Simulation summary

Formula; Space group; System; Theory; Remark; Result
ZnO(10-10) (wurtzite, P6_3mc, bare surface); -; reaction Zn* + CF3COOH(g) → Zn(CF3COO)* + H* (on O) at a top Zn atom (originally bonded to 3 O), 1.34 nm² surface cell; HSE06-D3(BJ)//r²SCAN+rVV10; not checked against measurements; reaction energy ΔE for taking up the ligand -2.48 eV
initially bare bixbyite In2O3(111), after adsorbing 10.1 H per nm²; -; reaction 1/2 H2(g) → H(surface), 1.78 nm² cell; rev-vdW-DF2//r²SCAN+rVV10; "not checked against measurements; a rebuilt layer, which a real surface needn't reach; electrons probably enter the slab's conduction band, so it's sensitive to the cell and method"; "mean differential reaction energy over the range from zero to this coverage -0.31 eV; incremental reaction energy, averaged from 6.8 per nm² up to this coverage -0.43 eV"
clean TiN(100); -; benzaldehyde adsorbed, 1.16 nm² supercell; RPBE//r²SCAN+rVV10; not checked against measurements; adsorption energy of the intact molecule, negative when bound -0.11 eV
O* + HCl* → Cl* + OH* on Ru(0001); -; -; harmonic transition-state theory on rev-vdW-DF2; this method missed its lab check on barriers; lg(k_rev/s⁻¹) at 300 °C, site-normalised, unit coverages 3.4
gaseous Ru(C2H4)(CO)4⁻; -; doublet, anion of: tetracarbonyl(ethylene)ruthenium; ωB97X-D3(BJ); -; "lowest CO ligand spin population (Hirshfeld) 0.02; maximum Hirshfeld spin on an individual carbonyl ligand 0.62"
TlPt5Si; P4/mmm; at the r2SCAN equilibrium geometry; PBEsol + Boltzmann transport with a constant mean free path; the same calculation in r2SCAN missed its lab check; "apparent carrier density 1/(e·abs(⟨R_H⟩)) at 295 K 1.20 ×10²² cm⁻³; μ_H(295 K) per nm of mean free path 3.73 cm² V⁻¹ s⁻¹"
β-Si3N4; -; O-H pair (O(i)–H(i)), total magnetic moment 1 μB for q = -2 and 0 μB for q = -3, metastable configuration at q = -2; HSE06 + one-dimensional multiphonon theory; "one charge is never the lowest (negative U); the pair isn't bound at some charges; the repulsion is overstated; such values missed their lab check badly, and real capture can be far faster"; "electron trapping cross-section at 300 K, direct multiphonon mechanism, trap charge -2 before capture 1.5e-22 cm²; electron trapping cross-section at 150 K, direct multiphonon mechanism, trap charge -2 before capture 2.5e-24 cm²; electron trapping cross-section at 450 K, direct multiphonon mechanism, trap charge -2 before capture 1.7e-21 cm²; electron capture coefficient C_n at 300 K by direct multiphonon capture, initial charge state -2 2.1e-15 cm³/s; apparent activation energy for thermally activated electron capture, from σ_n(T) near 300 K, capture at charge -2 0.15 eV"
gas-phase dissociative ionization e⁻ + Pt(MeCp)Me → PtMe⁺ + MeCp + 2 e⁻; -; -; B2GP-PLYP-D3(BJ)//ωB97X-D3(BJ); "not checked against measurements; a ground state's spin is unsure; lacks the spin-orbit correction"; thermochemical threshold E_th(0 K) 11.75 eV
bond scission of adsorbed MoO(C6H6) that gives Mo(C6H6)* and O* on molybdenum (111); -; -; RPBE//rev-vdW-DF2; -; forward activation barrier from the adsorbed reactant 0.62 eV
Hf0.5Zr0.5O2:Cr (Pca2₁, 12.5% cation-site substitution, 3.12% of O sites vacant for charge balance); -; fully relaxed, single Hf14Zr14Cr4O62 SQS; r²SCAN+rVV10; -; "mean Bader charge on Cr atoms 1.86 e; mean Bader charge on Hf atoms 2.72 e; mean Bader charge on Zr atoms 2.68 e; mean Bader charge on O atoms -1.34 e"
AlCpI adsorbed on Al/Ir-terminated IrAl(110); -; -; rev-vdW-DF2; this method missed its lab check; formation energy (reference phases: Al(s), CH4(g), HI(g), H2(g)) 1.60 eV
RuAl film grown by thermal ALD from successive RuCl4, Al(CH3)3 and H2 exposures, in that order, on Al-terminated RuAl(100); -; doses: 10 Pa for 2 s then 100 Pa for 10 s then 100 Pa for 10 s, with 5 s purges; a mean-field microkinetic model on optB88-vdW//rev-vdW-DF2 (worse than guessing on published processes); "this model missed its lab check; growth from the precursor alone may be false; saturation is unsure, as dense layers rebuild the surface; unlimited, CVD-like growth from an endless supply of gas"; "net number of Al atoms deposited per unit area per cycle at 300 °C 4.6 atoms/nm²; net number of Ru atoms deposited per unit area per cycle at 300 °C 3.8 atoms/nm²"
clean Cu(111); -; reaction Si(nPr)Cl3 → SiC3H7Cl2* + Cl* (Si(nPr)Cl3 = trichloro(propyl)silane), A = 0.88 nm², P = 10 Pa; transition-state theory on optB88-vdW//r²SCAN+rVV10; "r2SCAN+rVV10 missed its lab check on sticking probabilities; with estimated vibrations"; "log10 of the site-normalized net reaction rate in s⁻¹ at 150 °C, with competing channels neglected -4.7; log10 of the site-normalized net reaction rate in s⁻¹ at 250 °C, with competing channels neglected -3.9; log10 of the site-normalized net reaction rate in s⁻¹ at 350 °C, with competing channels neglected -4.7; log10 of the site-normalized net reaction rate in s⁻¹ at 450 °C, with competing channels neglected -5.8"
cubic BAs; -; Fe in an interstitial position (Fe(i)), neutral charge state, spin moment 2 μ_B, defect density 1×10²⁰ cm⁻³; HSE06 (partly with r²SCAN force constants) + T-matrix and Boltzmann transport; "the same calculation in r2SCAN missed its lab check; leaves out scattering by the defect's spin or reorientation; from a small supercell, whose images affect the defect strongly"; LTC at 300 K with the defect modelled as massless and altering only the interatomic force constants 189 W m⁻¹ K⁻¹
structurally rearranged, initially clean (001) face of monoclinic HfO2 with 5.7 oxygen atoms per square nanometer each replaced by 2 F; -; removal of one surface atom as HfF4(g), 1.05 nm² surface cell; rev-vdW-DF2//r²SCAN+rVV10; "not checked against measurements; an upper bound"; removal energy at the easiest site found, with any ligands taken from the surface 4.05 eV
the gas-phase dissociative ionization e⁻ + YOBr → YBr⁺ + O + 2 e⁻; -; -; ωB97M-V//ωB97X-D3(BJ); not checked against measurements; thermochemical threshold E_th(0 K) 13.15 eV
third transition state in the aqueous cleavage of the Si-O bond of SiF2-O in the ring SiF2O(SiH2O)3 (a cluster model of SiO2) by acid hydrolysis with H3O⁺; -; "3 further explicit waters, etchant at 1 mol/L, associative path; at this point: H transfer"; B3LYP-D4/C-PCM; -; "Si-O bond distance (bond to the leaving group) 1.826 angstrom; imaginary frequency magnitude 501 1/cm"
a-SiOCN containing 11 at.% H (Si40O40N18C10H14 cell); -; reaction Si-C + H2O → Si-OH + H-C of one molecule with one Si-C bond, at one 1.98 Å bond picked for a low transition state and for a low product, with the attacked Si bonded to 2 O, 1 N and 1 C, and the leaving C to 2 H and 2 Si at angles of 97°, 109° and 140° to the bond; r²SCAN on r²SCAN+rVV10 geometries; "not checked against measurements; the glass is a bond-switching model"; ΔE(free molecule + empty glass → pre-reaction complex) -0.47 eV
amorphous In-Zn oxide (In:Zn = 1:5); -; "O atom (bonded to 2 In and 2 Zn; 3.03 Å from the defect) at an O vacancy holding one H (charge +1; as H on metal; the missing O was bonded to 3 In; nearest metals In at 2.1 Å, In at 2.2 Å, In at 2.9 Å, In at 3.5 Å and Zn at 3.6 Å)"; r²SCAN; "not checked against measurements; a learned potential made the glass; without the cell's charged background, about 0.2 eV higher per unit of positive charge; with the core hole its sign may differ"; "O 1s binding energy shift without final-state effects, relative to the O average in the defect-free film 0.41 eV; initial-state oxygen 1s core-electron binding energy minus that of the same atom without the defect 0.03 eV"
gas-phase ion-pair formation e⁻ + Si(OH)(OMe)2 → Si(OMe)2⁺ + OH⁻ + e⁻; -; -; CCSD(T)//ωB97X-D3(BJ); not checked against measurements; thermochemical threshold E_th(0 K) 10.18 eV
(2×1) phase of H-covered Ge(001); -; reaction H* + H* → H2(g) (recombinative desorption) at the two atoms of one dimer (Ge-H and Sn-H), 2.56 nm² surface cell; HSE06-D3(BJ)//r²SCAN+rVV10; "r2SCAN+rVV10 missed its lab check on barriers; a higher saddle may lie on the way; the surface rearranged as it relaxed"; "E_a 1.85 eV; barrier for the back reaction of the adsorbed products 0.91 eV"
ZnF⁺ + Br + 2e⁻ channel in electron ionization of gaseous ZnFBr; -; -; B2GP-PLYP-D3(BJ)//ωB97X-D3(BJ); not checked against measurements; thermochemical threshold E_th(0 K) 13.22 eV
gaseous VOBr2⁺; -; singlet, cation of: dibromooxovanadium; ωB97X-D3(BJ); -; "V-O internuclear distance 1.515 angstrom; central atom–ligand distance d(V–Br) 2.206 angstrom; Br-V-Br bond angle 111 °; Br–V–O angle 109 °"
gas-phase reaction GeH3(NCO) → GeH2 + HNCO; -; -; PBE0-D3(BJ); -; "imaginary frequency of the transition state (absolute value) 1343 1/cm; Ge-H distance of the breaking bond at the TS 1.643 angstrom; Ge-N distance of the breaking bond at the TS 2.122 angstrom; TS N-H bond distance (bond being made) 1.363 angstrom"
gas-phase reaction Si(iBu)(OMe)3 → SiH(OMe)3 + Me2C=CH2; -; -; CCSD(T)//PBE0-D3(BJ); not checked against measurements; enthalpy of activation at 298 K (one step) 308.3 kJ/mol
gas-phase dissociation TiF4(thf)⁻ → TiF4⁻ + THF; -; thf: tetrahydrofuran; ωB97M-V//ωB97X-D3(BJ); not checked against measurements; fragmentation energy at 0 K 0.31 eV
amorphous Al2O3 with 7.2 OH per nm²; -; "Mo(CO)6 adsorbed on a full inhibitor layer of ethanol (bound by EtOH + OH* → C2H5O* + H2O; 5.4 per nm²), 1.11 nm² cell"; optB88-vdW//r²SCAN+rVV10; "not checked against measurements; one patch of a glass that a learned potential made; the slab has a lower form"; adsorption energy of the intact molecule, negative when bound -0.76 eV
AlNi; Pm-3m; free-standing wire, 0.85 nm across and running along [111],, 24 atoms/cell, cell formula Al12Ni12; PBEsol on rescaled r²SCAN geometries; not checked against measurements; "per-atom excess energy E_exc vs. bulk (0 K) 0.750 eV per atom; excess energy per unit nominal surface area at 0 K 2.18 J m-2"
P42/nmc-phase ZrO2 whose cation sites are 3.12% Ca and whose O sites are 1.56% vacant, the vacancies compensating the dopant; -; coherent with the (111) plane of the polar phase at 0% biaxial strain, in its own most stable orientation, one SQS supercell (Zr31CaO63); LDA; the same calculation in r2SCAN+rVV10 missed its lab check; "mean static k value at fixed strain 39.9; static permittivity normal to the film at fixed strain, with its fourfold axis at about 55° to the film's normal 38.0; lowest principal clamped static permittivity ε^S 21.4; intermediate principal low-frequency dielectric constant at constant strain, ionic plus electronic 48.9; maximum principal static dielectric constant, strain-clamped 49.4"
low-density amorphous InGaZnO4 (5.24 g/cm³); -; O atom (neighbours Zn at 1.88 Å (which has 3 O), Zn at 1.89 Å (4 O), Zn at 2.08 Å (4 O), In at 2.17 Å (5 O)), defect-free, melt-quenched sample 1, broadened by 1 eV, energy scale aligned to the experimental peak of ZnO; r²SCAN with a full core hole; "not checked against measurements; a learned potential made the glass"; "O K-edge XAS peak cross-section (1st of 2 peaks) 1.29 Mb; cross section at the 2nd of 2 maxima in the O K-edge NEXAFS 0.90 Mb"
Ti2GaC MAX phase; P63/mmc; r2SCAN structure; HSE06 + Boltzmann transport with a constant mean free path; "the same calculation in r2SCAN missed its lab check; the mean Hall coefficient's sign depends on the scattering that is assumed; so anisotropic that a polycrystal's value can lie far from the mean"; "ordinary R_H (B ∥ a, B → 0, 295 K) 0.069 ×10⁻¹⁰ m³/C; 295 K low-field ordinary Hall coefficient (B along c, electrons negative, holes positive) 2.13 ×10⁻¹⁰ m³/C; direction-averaged initial slope dρ_H/dB of the ordinary Hall resistivity at 295 K (negative if electron-like) 0.756 ×10⁻¹⁰ m³/C"
gas-phase reaction VMe4 + NH3 → VMe3(NH2) + CH4; -; -; PBE0-D3(BJ); -; "imaginary frequency of the transition state (absolute value) 1342 1/cm; N-H distance of the breaking bond at the TS 1.302 angstrom; V-C distance of the breaking bond at the TS 2.282 angstrom; TS C-H bond distance (bond being made) 1.396 angstrom; TS V-N bond distance (bond being made) 2.025 angstrom"